Calculated properties

[HSE12] Ni₇Co (space group Fm3̄m): calculated E_gap = 0.0 eV
[GGA-PBEsol] Mn₂YSiP (space group I4mm): magnetization M = 0.7 μB/atom
[r²SCAN] Ba₂Sb₂O₅ (space group P2₁/c): static εr = 57
[GGA-PBEsol] InCdTlI₃Br₃ (space group P1): enthalpy of formation = -0.8 eV per atom